Simulation summary

Within DFT-PBEsol, the (1 0 0) facet of Cs2RhF4Cl2 (I4/mmm) (6.9 Å thick) is found to have an ionisation energy of 6.22 eV.

Within PET-OMAD-S (machine-learned potential), Zr8Au4ZnHg3 (Immm) is found to have an atomic volume of 19.3 A^3/atom.

Rb2TiF5 (Immm) was studied in DFT-PBEsol, where its lowest optical-branch frequency at the BZ center (negative for an imaginary mode) equals 64.83 cm^-1.

triclinic La2W2O9 was studied in DFT-r2SCAN, where its formation enthalpy equals -3.03 eV per atom. Experiment gives La2W2O9 (P-1) a formation enthalpy of -3707 kJ/mol.

PtAg8 (I4/mmm) was studied in PET-OMat-S (machine-learned potential), where its C44 equals 38.66 GPa, its highest zone-center phonon frequency of the computed cell equals 148.0 cm^-1, its Poisson's ratio (Voigt–Reuss–Hill average) equals 0.371, its polycrystalline longitudinal sound velocity equals 3.430 km/s, its transverse wave speed c_T in a polycrystalline solid equals 1.554 km/s and its Debye temperature from elastic constants equals 201.0 K.

Within vdW-DF2, MnAgIn2Se4 (I-42m) is found to have a net magnetization of 0.53 μB/atom.

Within PET-OMAD-S (machine-learned potential), Hf3AlN (Cmcm) is found to have a Hill-averaged shear modulus G_H of 82.28 GPa, a Hill-averaged Young's modulus of 206.4 GPa, a Poisson's ratio (Voigt–Reuss–Hill average) of 0.254, a polycrystalline longitudinal sound velocity of 4.620 km/s, a transverse wave speed c_T in a polycrystalline solid of 2.652 km/s and a Debye temperature from elastic constants of 345.4 K. In the lab, Hf3AlN (phase not stated) shows a shear modulus of 100 GPa (ceramic) and a Young's modulus of 246 GPa (ceramic).

Within DFT-r2SCAN, neutral interstitial hydrogen (H_i) in Cs2MoF6 (P-3m1) (vs. pure elements, 27 atoms/cell) is found to have a defect formation enthalpy ΔH_f of 0.89 eV.

Within r2SCAN+SOC, the (10-10) facet of MgPd3Cu2 (P-3m1) (11.1 Å thick) (remark: doubtful: the k-mesh, or the interpolation on it, may be too coarse) is found to have a workfunction of 4.52 eV.

Within DFT-r2SCAN, Y2Sc3AlN6 (Pm) is found to have a unit cell dimension a of 5.619 Å, a b lattice parameter of 3.230 Å and a lattice constant c of 7.907 Å.

Hf3Co2Ga4 (P-6) was studied in r2SCAN+rVV10, where its N(E) within ~0.4 eV of E_F equals 0.461 states/eV per atom.

Within DFT (LDA), the (0 1 0) facet of Y6BiSe5 (C2/m) (6.1 Å thick) is found to have a calculated band gap of 0.00 eV.